Relaxed structures from a DFT study of the gas-phase reaction Mo(cyclo[CH2CHCHCHCHCHCH])(CO)2 + Si(OH)(NH2)3 → MoH(cyclo[CH2CHCHCHCHCHCH])(OSi(NH2)3)(CO)2; second reactant: a molecular model of a silanol on nitride, surface modeled: silicon nitride

They can include metastable forms and fragments. Learned potentials proposed many of the starting structures.

The reactants' complex (9 C, 15 H, 1 Mo, 3 N, 3 O and 1 Si atoms, singlet), relaxed in ωB97X-D3(BJ):
32
pbc="F F F"
Mo 0.675 0.353 0.263
C -0.045 0.356 2.436
H -0.823 0.99 2.87
C -0.511 -0.855 1.853
H -1.584 -1.048 1.926
C 0.259 -1.833 1.134
H -0.357 -2.562 0.594
C 1.614 -1.861 0.873
H 1.959 -2.626 0.172
C 2.658 -1.133 1.693
H 2.72 -1.551 2.715
H 3.64 -1.287 1.224
C 2.363 0.359 1.719
H 3.232 1.019 1.64
C 1.254 0.924 2.387
H 1.322 1.965 2.713
C 0.033 2.126 -0.086
O -0.367 3.191 -0.366
C 2.164 0.944 -0.912
O 3.07 1.322 -1.516
N -2.811 -0.525 -3.192
H -3.418 -1.303 -3.004
H -2.852 -0.198 -4.142
Si -1.915 0.289 -1.998
N -0.412 -0.548 -1.542
H -0.579 -1.535 -1.372
H 0.242 -0.498 -2.317
N -2.82 0.303 -0.557
H -2.361 0.553 0.305
H -3.781 0.607 -0.582
O -1.461 1.673 -2.739
H -1.109 2.388 -2.194
